Calculated properties

With r2SCAN+rVV10, we obtain for 5-atom Mo cluster on α-SiO2(101) (cristobalite) with a surface F density of 4.9 nm⁻² (lowest flat-lying form) (remark: the flat form may be barely stable, or a saddle; its magnetic state differs between methods) a minimum Mo–Mo distance within the cluster of 2.16 angstrom, a d_min(F_surf) of 2.69 angstrom, a total Bader charge of the cluster of 0.22 e, a Hirshfeld net spin population N↑ − N↓ of the cluster of 5.8 μ_B and a cluster/support interaction energy with the isolated cluster kept at its adsorbed geometry (positive for attraction) of 0.77 eV.

Calculations on a cluster of 3 Mo atoms on the bare TiN(100) surface (lowest flat-lying form) with r2SCAN+rVV10 yield a minimum Mo–Mo distance within the cluster of 2.29 angstrom, a d_min(N_surf) of 2.01 angstrom, a total Bader charge of the cluster of 0.14 e, a Hirshfeld net spin population N↑ − N↓ of the cluster of 1.8 μ_B and a cluster/support interaction energy with the isolated cluster kept at its adsorbed geometry (positive for attraction) of 6.29 eV.

Calculations on a 4-atom Mo cluster on graphene (lowest heaped or upright form) with r2SCAN+rVV10 yield a minimum Mo–Mo distance within the cluster of 2.07 angstrom, a d_min(C_surf) of 2.34 angstrom, a total Bader charge of the cluster of 1.15 e, a Hirshfeld net spin population N↑ − N↓ of the cluster of 0.1 μ_B and a cluster/support interaction energy with the isolated cluster kept at its adsorbed geometry (positive for attraction) of 2.54 eV.

Calculations on Mo4 cluster adsorbed on clean alpha-Al2O3(0001) (lowest flat-lying form) with r2SCAN+rVV10 (remark: the flat form isn't level) yield a minimum Mo–Mo distance within the cluster of 2.17 angstrom, a d_min(O_surf) of 2.11 angstrom, a total Bader charge of the cluster of 0.25 e, a Hirshfeld net spin population N↑ − N↓ of the cluster of 1.8 μ_B and a cluster/support interaction energy with the isolated cluster kept at its adsorbed geometry (positive for attraction) of 5.94 eV.